Computed values

cubic GaAs, complex of As-site Si and a Ga-on-As antisite, charge 0, spin 1/2, about C1 symmetry, nucleus: Ga with 3 Ga at 2.39 to 2.52 Å, part of the defect and with the most spin
functional: PBEsol on HSE06 geometries
remark: sensitive to the k-mesh; rough, as it's sensitive to the k-mesh; the isotropic part lacks core polarization
isotropic ⁶⁹Ga hyperfine coupling a: -25.1 MHz
axial ⁶⁹Ga hyperfine coupling b (A∥ = a + 2b): 55.9 MHz

beta-Ga₂O₃, complex of Ga-site In and Ga-site Be, charge 0, spin 1/2, on the Ga site with 4 O at a mean 1.84 Å and the Ga site with 6 O at a mean 2.00 Å, about C1 symmetry, nucleus: Ga with 6 O at 1.91 to 2.10 Å, 2.1 Å from the atom with the most spin
functional: r²SCAN on HSE06 geometries
remark: the isotropic part lacks core polarization; in a test radical the isotropic part was over 25% off the all-electron value
isotropic ⁶⁹Ga hyperfine coupling a: -43.8 MHz
axial ⁶⁹Ga hyperfine coupling b (A∥ = a + 2b): -0.88 MHz

wurtzite GaN, complex of a F interstitial defect and Ga-site Mn, charge -1, spin 2, about Cs symmetry, nucleus: Ga with 4 N at 1.96 to 2.01 Å and 1 F at 2.04 Å, 3.15 Å from the atom with the most spin, mean of 2 alike
functional: DD-PBE0 on HSE06 geometries
remark: the isotropic part lacks core polarization
isotropic ⁶⁹Ga hyperfine coupling a: 5.38 MHz
axial ⁶⁹Ga hyperfine coupling b (A∥ = a + 2b): 0.96 MHz

cubic GaP, complex of a Ga monovacancy and P-site O, charge 0, spin 1, about C3v symmetry, nucleus: Ga with 4 P at 2.34 to 2.37 Å, 2.34 Å from the atom with the most spin, mean of 3 alike
functional: HSE
remark: the isotropic part lacks core polarization
isotropic ⁶⁹Ga hyperfine coupling a: -23.4 MHz
axial ⁶⁹Ga hyperfine coupling b (A∥ = a + 2b): 0.84 MHz